Computed values

Calculations on ordered Hf0.75Ti0.25N (space group Pm-3m) with PBE yield a lattice constant a of 4.486 Å, a density of 11.76 g/cm³ and a mean distance to the nearest neighbour of 2.243 Å.

Calculations on rock salt europium(II) oxide (ε_[111] = -0.5%, uniaxial) with PBE yield a lattice constant a of 5.052 Å, a density of 8.651 g/cm³, a mean distance to the nearest neighbour of 2.526 Å, a shortest distance from Eu to its first shell of neighbours of 2.526 Å, a longest distance from Eu to its first shell of neighbours of 2.526 Å and a mean transverse strain of 0.116 %. In experiments on unstrained EuO (Fm-3m), the density is 8.21 g/cm³. In experiments on unstrained EuO (fcc, Fm-3m), a = 5.14 Å.

With PBEsol, we obtain for SrCaSn2O6 (space group P4/mmm) a lattice constant a of 4.035 Å, a lattice constant c of 8.068 Å, a density of 5.829 g/cm³ and a mean distance to the nearest neighbour of 2.179 Å.

With PBE, we obtain for In2GeSiO7 (space group Cm) (-1.2% biaxial strain in the (010) plane) a lattice constant a of 6.640 Å, a lattice constant b of 8.984 Å, a lattice constant c of 4.830 Å, a density of 5.223 g/cm³, a mean distance to the nearest neighbour of 1.772 Å and a shortest distance from O to its first shell of neighbours of 1.615 Å.

Calculations on sodium metaphosphate (NaPO3) (space group R-3c) (biaxial ε∥ = +3%, (0001) plane) with r²SCAN yield a lattice constant a of 5.500 Å, a lattice constant c of 15.79 Å, a density of 2.456 g/cm³, a mean distance to the nearest neighbour of 1.669 Å, a shortest distance from P to its first shell of neighbours of 1.481 Å and a longest distance from P to its first shell of neighbours of 1.481 Å. In the lab, unstrained NaPO3 (amorphous) shows a density of 2.48 g/cm³.

Calculations on Ga5Al3N8 (space group P3m1) with r²SCAN yield a lattice constant a of 3.156 Å, a lattice constant c of 20.49 Å, a density of 5.090 g/cm³ and a mean distance to the nearest neighbour of 1.914 Å.

With r²SCAN, we obtain for Sr2AlBiO6 (space group Fm-3m) (at 9 GPa) a lattice constant a of 7.819 Å, a density of 7.048 g/cm³, a mean distance to the nearest neighbour of 2.066 Å, a shortest distance from Al to its first shell of neighbours of 1.870 Å, a longest distance from Al to its first shell of neighbours of 1.870 Å and a change in volume of -5.016 %.

Calculations on Ti2TaBa3O9 (space group P4/mmm) (under 9 GPa) with r²SCAN yield a lattice constant a of 3.977 Å, a lattice constant c of 11.95 Å, a density of 7.318 g/cm³, a mean distance to the nearest neighbour of 2.129 Å, a shortest distance from Ta to its first shell of neighbours of 1.977 Å and a longest distance from Ta to its first shell of neighbours of 1.989 Å.